RPBE//r2SCAN+rVV10 gives the etch step (*Si)2(*SiF)SiF + HF(g) → (*Si)2SiF2 + *SiHF (HF breaking the Si-Si dimer bond; biaxially strained by +2%) on F/Si(100)-(2×1) with F-Si-Si-F dimers (1.23 nm² cell) (remark: r2SCAN+rVV10 missed its lab check on barriers) a forward barrier from the adsorbed state of 1.51 eV.

r2SCAN+rVV10 predicts that the ligand transfer F* + SOCl2 → Cl* + SOFCl, which hands Cl to a top Zr atom (originally bonded to 6 F) on (-111) surface of β-ZrF4 (1.80 nm² cell) (remark: this method missed its lab check on barriers; the barrier may be largely the molecule's release from another site) has an activation energy E_a, referenced to the adsorbed state of 1.42 eV, an energy of the transition state relative to the isolated reactants of 0.70 eV and a reverse activation barrier relative to the adsorbed products of 0.01 eV.

rev-vdW-DF2//r2SCAN+rVV10 gives the reaction GaCl3(g) → GaCl2* + Cl* (dissociative adsorption; GaCl2 goes to the As atom and Cl to the Ga atom) at the two atoms of one dimer (bare Ga and bare As) on clean GaAs(001)-c(4×4)α (the dimer is the middle one of its block, 1.28 nm² cell) (remark: r2SCAN+rVV10 missed its lab check on barriers) an E_a (relative to the adsorbed state) of 0.37 eV, an apparent activation energy (TS relative to the separated reactants) of -0.87 eV and a reverse barrier height E_b,rev of 0.06 eV.

rev-vdW-DF2//r2SCAN+rVV10 gives the reaction O-AlMeCl* + H → O-AlCl* + CH4 (ligand's removal by a hydrogen atom; following O-H* + AlMe2Cl → O-AlMeCl* + CH4; the grafted Al is bonded to one O and one OH of the surface) on SiO2(101) (α-cristobalite, 4.9 single silanols/nm²) (1.63 nm² cell) (remark: not checked against measurements) a forward barrier from the adsorbed state of 0.71 eV, a ΔE‡ relative to separated reactants of 0.64 eV, an activation barrier for the reverse reaction, starting from the adsorbed products of 1.84 eV and a maximum rise in energy from any state to a later one on the full reaction and desorption profile of 0.71 eV.